Computed values

Q: What does SCAN+rVV10 give for Sb<sub>4</sub>Te<sub>3</sub> (R-3m, #166) (under uniaxial strain of +2.4% in the [0001] direction, other dimensions fixed)?
A: The theoretical band gap is 0.00 eV.

Task: estimate the HSE06 hybrid DFT result for RbK7O4 (Imm2).
Answer: theoretical band gap 1.77 eV